At the r2SCAN level, the (10-1) surface plane of BeGe20Si10N40 (Pm, No. 6) (remark: may be polar) shows a surface energy of 2.11 J/m2.
According to r2SCAN, the (11-1) surface plane of Cu2SiSe3 (Cc, No. 9) (remark: may be polar) has a surface energy of 0.37 J/m2.
At the r2SCAN level, the (211) surface of MgZnSnO4 (I-42d) (remark: may be polar) shows a surface energy of 1.67 J/m2.
According to PBEsol, the (100) surface plane of Sn4RhSm4 (C2/m, No. 12) has a surface energy of 1.06 J/m2.